First-principles data

Within DFT (PBEsol), CdAgAu2 in P4/mmm is found to have a volume of 17.4 Å³ per atom. Hg3CdSnS5 in R3m was studied in HSE06 hybrid DFT, where its formation energy equals -0.32 eV per atom. ordered CdSe0.8Te0.2 in R3m was studied in r2SCAN meta-GGA, where its lowest optical phonon at the zone centre (negative if imaginary) equals 22.07 cm⁻¹, its mean lattice thermal conductivity at 300 K equals 4.834 W/(m K), its lattice thermal conductivity across the c axis at 300 K equals 5.051 W/(m K), its lattice thermal conductivity along the c axis at 300 K equals 4.401 W/(m K) and its mean lattice thermal conductivity at 300 K with a single isotope of each element equals 4.916 W/(m K). Within PET-MAD-S 1.6+D3(BJ) (machine-learned potential), Sr3Ra3S2O4 in P-1 is found to have an elastic Debye temperature of 215.7 K. Within DFT (PBEsol), Mn2ZrO6 in P-31m (pressure: 10 GPa) (remark: not the ground state) is found to have a largest spin moment on one atom of 2.458 μB. Within DFT (PBEsol), SrBiSbSnO6 in R3 (remark: doubtful: the cell and its end members may not have kept one structure) is found to have an energy of mixing from SrBi2SnO6 and SrSb2SnO6 in the R3 structure of 24.50 meV/atom. SrCaY2Au4Zn4 in C2/m (-2.4% biaxial strain in the (001) plane) was studied in r2SCAN meta-GGA, where its energy relative to the unstrained cell equals 8.248 meV/atom and its mean in-plane stress, positive in tension equals -2.449 GPa. Within r2SCAN-L, ordered Hf0.5Ti0.5Ag in P4mm is found to have a formation energy of -0.03 eV per atom. Li2Se in Fdd2 was studied in EV93, where its mean electronic relative permittivity equals 4.539 and its long-wavelength refractive index (mean over directions) equals 2.130. Within SOGGA, MgLaY in I4mm is found to have a volume of 29.4 Å³ per atom. Within r2SCAN+D3(BJ), ordered VSeBr0.25Cl0.75 in Cm (remark: doubtful) is found to have a mean electron effective mass of 2.19 electron masses. Within PET-MAD-S 1.6 (machine-learned potential), GaPSSe3 in P1 (+1.5% biaxial strain in the (001) plane) is found to have a volume of 26.2 Å³ per atom. Within rVV10, Ca4NaB3N6 in Im-3m is found to have a formation energy of -1.24 eV per atom. Within HSE06 hybrid DFT, Zn2Cu2ZrSr in P-3m1 is found to have a volume of 20.4 Å³ per atom. Within DFT (PBEsol), SnAuPd4 in C2/m (uniaxial strain ∥ [001]: +1.5%, transverse dimensions constant) is found to have a density of states within about 0.2 eV of the Fermi level of 0.424 states/eV per atom, an energy relative to the unstrained cell of 2.534 meV/atom and a uniaxial stress, positive in tension of 3.295 GPa. Within DFT (PBEsol), ordered RhAsSe0.75S0.25 in R3 is found to have a hole mass (harmonic mean over directions) of 0.360 m_e, a shear modulus (Hill average) of 91.59 GPa, a Young's modulus (Hill average) of 229.6 GPa, a highest zone-centre vibration of the computed cell of 341.4 cm⁻¹, an energy of mixing from RhAsS and RhAsSe in the P213 structure of 9.192 meV/atom and a Poisson's ratio (Hill average) of 0.253.